Simulation summary

| Crystal | Space group | Case | Functional | Computed band gap [eV] |
|---|---|---|---|---|
| PdNiSi2 | Pmn21 | on the lattice of CoNiSi2 | rSCAN | 0.0 |
| Pb4Zn2Se5Te | P-3m1 | using the Pb4Cd2Se5Te cell parameters | hybrid DFT (HSE06) | 0.3 |
| Sr2MgAl | P4mm | - | DFT (r2SCAN) | 0.0 |
| Ti2CoAl3 | P4/mmm | - | BLYP | 0.0 |